{"compound": "clean Mo(110)", "system": "reaction HfCl4 → HfCl3* + Cl* at a full inhibitor layer of acetic acid (bound by AcOH → C2H3O* + O* + ½ H2; 3.9 per nm²), less one molecule per cell,, 1.54 nm² cell", "method": "r²SCAN+rVV10", "remark": "not checked against measurements", "reaction energy (from the separated reactants to the adsorbed products) [eV]": -2.85}
{"compound": "the gas-phase reaction BBr3 → BBr2 + Br", "method": "PBE0-D3(BJ)", "remark": "not checked against measurements", "bond dissociation enthalpy at 298 K [kJ/mol]": 405.6, "reaction entropy at 298 K and 1 bar [J/(mol K)]": 144}
{"compound": "interstitial H in a stack of monoclinic HfO2(010) between Mo(110) electrodes", "system": "1.2 Å from the electrode's outer plane at interface 1, 9.4×10¹³ per cm²", "method": "r2SCAN", "remark": "one site in one model; not checked against measurements", "formation energy at the electrode's Fermi level (against H2 molecules) [eV]": -0.65}
{"compound": "monoclinic ordered Sc0.125Al0.875N", "space_group": "No. 8", "system": "B_i, an ordered alloy", "method": "HSE06", "remark": "a lower state may be missing; the host's gap may be too narrow; this method missed its lab check", "transition level above valence band (-1/-2) [eV]": 4.51, "transition level below conduction band (-1/-2) [eV]": 0.86, "transition level above valence band (-2/-3) [eV]": 4.99, "transition level below conduction band (-2/-3) [eV]": 0.39}
{"compound": "the reaction SiHBr* → SiH* + Br* on W(110)", "method": "harmonic transition-state theory on r²SCAN+rVV10//rev-vdW-DF2", "remark": "the same calculation in rev-vdW-DF2 missed its lab check on barriers", "log10 of the forward rate constant in s⁻¹ (200 °C)": 8.1, "log10 of the forward rate constant in s⁻¹ (300 °C)": 8.8, "log10 of the forward rate constant in s⁻¹ (400 °C)": 9.3, "log10 of the backward rate constant in s⁻¹ (300 °C, per site at unit coverages)": -0.5}
{"compound": "Si", "system": "Pd_Si", "method": "r²SCAN with HSE06 band edges", "remark": "unreliable, as a larger cell changes the relaxation energy greatly", "mean phonon energy (hole capture at charge -1) [meV]": 40}
{"compound": "solid Zn(bipy)(acac)2", "system": "molecular crystal, space group P212121, 4 formula units per primitive cell", "method": "rev-vdW-DF2", "density [g/cm³]": 1.467, "shortest lattice constant [Å]": 8.029, "middle lattice constant [Å]": 15.295, "longest lattice constant [Å]": 15.474}
{"compound": "gas-phase dissociation Si(NEt2)(OMe)3⁺ → Si(OMe)3⁺ + NEt2", "method": "ωB97M-V//ωB97X-D3(BJ)", "remark": "not checked against measurements", "dissociation energy at 0 K [eV]": 2.85}
{"compound": "In-Ga-Zn oxide (amorphous, 2:1:3 metal atomic ratio)", "system": "Zn atom (bonded to 4 O; 2.46 Å from the defect) at interstitial H (charge +1; as a hydroxyl; nearest metals Zn at 2.5 Å, Zn at 2.5 Å, In at 2.7 Å, Zn at 2.7 Å and In at 3.0 Å)", "method": "LAK on r²SCAN geometries", "remark": "such values missed their lab check; a learned potential made the glass", "quadrupole coupling C_Q of ⁶⁷Zn [MHz]": 15.5}
{"compound": "gaseous MoH(O)(BH2O)Br2", "method": "ωB97X-D3(BJ)", "dipole moment [D]": 1.43}
{"compound": "gas-phase DI channel e⁻ + CH2FBr → 2e⁻ + CHFBr⁺ + H", "method": "PBE0-D3(BJ)//ωB97X-D3(BJ)", "thermochemical threshold energy at 0 K [eV]": 12.42}
{"compound": "monoclinic CuAl", "space_group": "No. 12", "system": "(110) facet, outer planes as cut: Al/Al/Cu/Al at depths of 0.0/0.5/0.9/1.3 Å, axes: 12.1 × 4.1 × 6.9 Å", "method": "r²SCAN+rVV10//rev-vdW-DF2", "remark": "not checked against measurements", "surface energy (at mid-range chemical potentials) [J/m2]": 1.85}
{"compound": "gaseous SF3Br⁻", "system": "doublet, anion of: bromotrifluorosulfur", "method": "ωB97X-D3(BJ)", "Hirshfeld spin population on the Br atom": 0.40}
{"compound": "am-Ga2O3", "system": "H atom (neighbours Ga at 1.69 Å (which has 3 O), Ga at 1.87 Å (4 O); nearest O at 2.40 and 2.47 Å; H at 2.22 Å) at an O vacancy holding two H (charge 0; as two H on metals; the missing O was bonded to 3 Ga; nearest metals Ga at 1.6 Å, Ga at 1.8 Å, Ga at 2.7 Å, Ga at 2.8 Å and Ga at 3.4 Å)", "method": "r2SCAN", "remark": "such values missed their lab check, which had only other elements; a learned potential made the glass", "quadrupole coupling C_Q of ²H [MHz]": 0.055, "field-gradient asymmetry η": 0.20}
{"compound": "GaN with dual cation substitution by Zn (8.33%) and Ti (8.33%) in the layered-hexagonal (h-BN-type) phase, layers held planar", "system": "stress-free, one quasi-random Ga40Zn4Ti4N48 cell", "method": "r²SCAN+rVV10", "effective coordination number of Ga": 3.6, "mean bond length of Ga [Å]": 1.947, "effective coordination number of Zn": 3.4, "mean bond length of Zn [Å]": 1.993, "effective coordination number of Ti": 4.1, "mean bond length of Ti [Å]": 1.963}
{"compound": "C adsorbed on the Al-terminated (001) surface of θ-CuAl2 (one atom per cell)", "system": "144 Å² surface cell", "method": "LAK + Boltzmann transport", "remark": "the same calculation in r2SCAN missed its lab check on pure metals", "diffuseness 1 - p of electron scattering (share of drift momentum lost, 0 if specular)": 0.495, "added resistivity times thickness per surface of a thick film [μΩ cm nm]": 10.02, "diffuse-scattering cross-section per defect [Å²]": 45.5, "rise in resistivity times thickness over the clean surface's, scaled to one defect per nm² [μΩ cm nm]": 9.20}
{"compound": "wurtzite AlN co-doped with Ca on 8.33% of cation sites and O on 8.33% of anion sites", "system": "stress-free, one quasi-random Al44Ca4N44O4 cell", "method": "r²SCAN+rVV10", "static permittivity perpendicular to c (at fixed strain)": 7.97, "static permittivity along c (at fixed strain)": 9.75}
{"compound": "HfSiO4 in non-crystalline form", "system": "one Ar atom", "method": "PBE0-D3(BJ) on r²SCAN+rVV10 geometries", "remark": "not checked against measurements; a learned potential made the glass", "solution energy at the lowest site (from the free gas, negative if bound, median over 5 cells) [eV]": -0.19}
{"compound": "SiH2I2/fluorinated α-Al2O3(0001) (15.3 bridging F nm⁻²)", "system": "coverage 0.73 per nm², intact", "method": "r²SCAN+rVV10", "shortest nonbonded distance from adsorbate I to surface Al [Å]": 4.19, "largest change in I-Si bond length on adsorption [Å]": 0.004, "largest change in Si-H bond length on adsorption [Å]": -0.001}
{"compound": "HfCp(NMe2)3 adsorbed on bare Ti(0001)", "system": "coverage 0.84 per nm², reacted: split into HfC11H21N3 (on Ti) and 2 × H (on Ti), 2 C-H bonds opened", "method": "rev-vdW-DF2", "remark": "the same calculation in r2SCAN+rVV10 missed its lab check; the program warned about an electronic state; other products may be lower", "reactive adsorption energy from the gas (negative if exothermic) [eV]": -5.74}
{"compound": "In-substituted AlN in the layered hexagonal phase, kept flat, with In at 16.7% cation-site occupancy", "system": "clamped to the wurtzite phase's (0001) plane at -3% biaxial strain, one quasi-random Al40In8N48 cell", "method": "r²SCAN+rVV10", "mean Bader charge of Al [e]": 2.50, "mean Bader charge of In [e]": 1.58, "mean Bader charge of N [e]": -2.34}
{"compound": "4H-SiC", "system": "Ru_Si, on the 2b site with 4 C neighbours at a mean 1.89 Å, with the pure elements as reservoirs", "method": "rev-vdW-DF2 with HSE06 band edges", "remark": "not checked against measurements", "formation energy with Fermi level in mid gap [eV]": 4.09, "most stable charge with Fermi level in mid gap [e]": 0.00}
{"compound": "thermal ALD of MoSi2 on the Si-terminated (112) face of MoSi2 in its tetragonal structure (MoCl5 pulse, then SiCl4 pulse, then H2 pulse)", "system": "doses: 10 Pa for 2 s then 100 Pa for 10 s then 100 Pa for 10 s, with 5 s purges", "method": "a mean-field microkinetic model on rev-vdW-DF2 (worse than guessing on published processes)", "remark": "this model missed its lab check; some by-products' volatility is assumed; saturation is unsure, as dense layers rebuild the surface; no growth of MoSi2, with solid MoCl2 favoured; that may be false, as this functional puts deposition too far uphill; not yet steady", "net Mo growth per cycle (100 °C) [atoms/nm²]": 0.00, "net Si growth per cycle (100 °C) [atoms/nm²]": -0.013}
{"compound": "Ag in place of one Al atom 4.2 Å below the Al/Ni-terminated NiAl(110) surface", "method": "rev-vdW-DF2", "remark": "this method missed its lab check on pure metals", "substitution energy (Ag taken from solid Ag, Al returned to solid Al) [eV]": 1.64}